{"compound": "Al4P3As", "space_group": "I-42m", "system": "+1.2% uniaxial strain along [001]", "method": "PBEsol", "energy relative to the unstrained cell [meV/atom]": 0.746, "uniaxial stress, positive in tension [GPa]": 0.983}